{"compound": "LaCuRhGe2", "space_group": "I-4m2", "method": "DFT (r2SCAN)", "density of states within about 0.2 eV of the Fermi level [states/eV per atom]": 0.661}
{"compound": "AlMoNbTi(1 1 0)", "space_group": "P4mm", "system": "slab thickness = 9.2 Å", "method": "hybrid DFT (HSE06)", "density of states within about 0.2 eV of the Fermi level [states/eV per atom]": 0.556}
{"compound": "Ta2PdTe6", "space_group": "C2/m", "method": "hybrid DFT (HSE06)", "density of states within about 0.2 eV of the Fermi level [states/eV per atom]": 0.162}
{"compound": "Ga2Pd3Mg3(0 0 1)", "space_group": "Cmcm", "system": "slab thickness = 6.5 Å", "method": "DFT (r2SCAN)", "remark": "doubtful", "density of states within about 0.2 eV of the Fermi level [states/eV per atom]": 0.283}
{"compound": "Al5CoTaTi3(1 1 0)", "space_group": "P4mm", "system": "slab thickness = 4.0 Å", "method": "DFT (r2SCAN)", "density of states within about 0.2 eV of the Fermi level [states/eV per atom]": 0.406, "spin polarisation near the Fermi level [%]": -14.25, "largest spin moment on one atom [μB]": 1.317}
{"compound": "NiCo2Ru2Si10", "system": "slab model of the (110) surface, thickness t ≈ 9 Å (ordered-cell indices), V substitution at the outermost Co sites", "method": "DFT (PBEsol)", "density of states within about 0.2 eV of the Fermi level [states/eV per atom]": 0.430, "spin polarisation near the Fermi level [%]": 12.64, "largest spin moment on one atom [μB]": 1.214}
{"compound": "CaPt6B2", "space_group": "P6/mmm", "system": "(10-11) surface, 10.8 Å film", "method": "DFT (PBEsol)", "density of states within about 0.2 eV of the Fermi level [states/eV per atom]": 0.471}
{"compound": "CuAgLa(1 1 0)", "space_group": "C2/m", "system": "slab thickness = 7.7 Å", "method": "WC", "density of states within about 0.2 eV of the Fermi level [states/eV per atom]": 0.798}
{"compound": "InIr2O6(11-20)", "space_group": "P-31m", "system": "slab thickness = 10.2 Å", "method": "DFT (r2SCAN)", "remark": "doubtful: the cells may differ in a second way, such as a distortion that only some of them made, so their differences needn't come from the stated change", "density of states within about 0.2 eV of the Fermi level [states/eV per atom]": 0.314, "spin polarisation near the Fermi level [%]": 32.08, "largest spin moment on one atom [μB]": 0.476}
{"compound": "GaRh2YSi", "space_group": "P4/nmm", "method": "r2SCAN+SOC", "density of states within about 0.2 eV of the Fermi level [states/eV per atom]": 0.581}
{"compound": "Pd5Se", "space_group": "C2/m", "system": "(100) surface, 11.5 Å film", "method": "DFT-LDA", "density of states within about 0.2 eV of the Fermi level [states/eV per atom]": 0.860}
{"compound": "Ga2RhSr6(10-10)", "space_group": "P-62m", "system": "slab thickness = 7.6 Å", "method": "DFT (r2SCAN)", "density of states within about 0.2 eV of the Fermi level [states/eV per atom]": 0.865}